DFT results

GaRuSr2 (space group #160), +1.5% biaxial strain in the (0001) plane; r²SCAN; average volume per atom 33.7 A^3/atom
CoIrMnPb (space group #216), at 12 GPa; GGA-PBEsol; electronic density of states near the Fermi level (within about 0.2 eV) 0.282 states/eV per atom; Fermi velocity averaged over the Fermi surface 6.124 10⁵ m/s; spin polarization near the Fermi level 80.33 %; highest spin magnetic moment among all atomic sites 3.434 Bohr magnetons
Ga2PoS4 (space group #87), +2.4% biaxial strain in the (001) plane; RS-DDH; calculated band-gap energy 2.73 eV
SrInP (space group P3m1); HLE17; calculated direct band gap 1.089 eV
AuHf5 (space group #123); vdW-DF3-opt1; C33 162.4 GPa; C44 76.99 GPa; Poisson's ratio (Voigt–Reuss–Hill average) 0.308; polycrystalline P-wave velocity 3.642 km s⁻¹; isotropic aggregate VS 1.917 km s⁻¹; Debye temperature from elastic constants 232.9 K
Ag2Al2Mg (space group #12), +1.2% biaxial strain in the (001) plane; EAM (force field) (remark: doubtful: it relaxed to a cell whose proportions differ from the given one's by over 8%; without LO-TO splitting); highest optical phonon frequency at Γ 238 1/cm
Ca2Pt3Sb (space group #166); r²SCAN; ab-plane electron-phonon resistivity at 300 K 21.48 μΩ-cm; phonon-limited electrical resistivity ρc at 300 K 7.901 μΩ-cm; electron-phonon coupling constant λ 0.302; conduction-electron mean free path at 300 K 11.14 nm
FeO3Sr2 (space group #71); DFT-LDA; electronic density of states near the Fermi level (within about 0.2 eV) 0.545 states/eV per atom; spin polarization near the Fermi level -81.54 %; highest spin magnetic moment among all atomic sites 2.362 Bohr magnetons; vs observed: FeO3Sr2 (phase not stated): ordered moment 3.1 μB (for Fe)